Simulation summary

| formula | space group | method | bulk modulus [GPa] |
|---|---|---|---|
| YPt₈Cu₄ | I4/mmm, no. 139 | r²SCAN | 206 |
| Ga₅Al₃GeO₁₄ | Cm, no. 8 | r²SCAN | 187 |
| anti-Ruddlesden-Popper Sr4P2O | I4/mmm | r²SCAN | 54 |
| Cd₁₄GeSe₁₆ | Cm, no. 8 | r2SCAN+rVV10 | 43 |